Simulation summary

orthorhombic Pt5NiGe3Si (Amm2, no. 38), under +0.75% shear between [010] and [100] by PBEsol => theoretical energy gap 0.00 eV
monoclinic Na2Fe2Nb4O13 (C2/m, no. 12) by r2SCAN => net magnetization 0.00 μB per atom
monoclinic SnGe4Si (C2, no. 5) by PBEsol => ΔHf 0.13 eV atom⁻¹
CaSrSn2O6 (P4/mmm), at 4 GPa by PET-OMAD-S (machine-learned potential) => volume 12.9 Å³ per atom
WVC2 (Pmm2), +3% biaxial strain in the (001) plane, other dimensions held by revTPSS => N(E) within ~0.2 eV of EF 0.765 states/eV per atom, mean carrier speed at the Fermi energy 2.944 10⁵ m/s
GeSi5N8 (I-4) by PBE0@PBE => theoretical energy gap 5.89 eV
tetragonal Mg3FeTe4 (P-4m2, no. 115), +3.6% isotropic strain within the (110) plane by LDA (remark: doubtful) => N(E) within ~0.4 eV of EF 0.416 states/eV per atom
trigonal Sn3S2Se4 (P-3m1, no. 164) by SCAN => theoretical energy gap 0.88 eV
hexagonal ordered CaS0.5Te0.5 (P-6m2, no. 187) by PBEsol => lowest q = 0 optical phonon frequency ν_opt (minus sign if imaginary) 68.59 cm^-1
Sc5InN6 (C2/m) by LDA => harmonic average of the effective mass of holes over crystal directions 0.566 m_0
tetragonal RuCoSi4 (P4/mmm, no. 123) by BLYP (remark: doubtful: it includes the strain energy of another functional's geometry) => ΔHf -0.10 eV atom⁻¹
monoclinic Mg2IrNiO6 (P2_1/c, no. 14) by PBE+U => ΔHf -1.89 eV atom⁻¹
monoclinic BaPbZr2O6 (Cm, no. 8) by LDA (remark: doubtful: it includes the strain energy of another functional's geometry) => ΔHf -3.23 eV atom⁻¹
trigonal Sc2Ge2O5 (P-3m1, no. 164) by LDA (VWN) (remark: doubtful) => harmonic average of the effective mass of holes over crystal directions 1.827 m_0
orthorhombic MgCo2O4 (Pmmn, no. 59), -1.2% isotropic strain within the (100) plane by r2SCAN+rVV10 => CBM effective mass 1.15 m_0
cubic WO3, +0.5% isotropic strain within the (001) plane by PBEsol (remark: doubtful) => lowest q = 0 optical phonon frequency ν_opt (minus sign if imaginary) -321.4 cm^-1